First-principles data

compound & symmetry & functional & E$_{f}$ [eV per atom] \\
\hline
KAg$_{2}$Se$_{2}$ & I4/mmm, no. 139 & r2SCAN meta-GGA & -0.5 \\
ScZrN2 & P4/mmm & r2SCAN meta-GGA & -2.1 \\
Ge$_{7}$Se$_{3}$ & Amm2, no. 38 & r²SCAN+rVV10 & -0.1 \\
Ti12Co14Al33 & P4/mmm & r2SCAN meta-GGA & -0.5 \\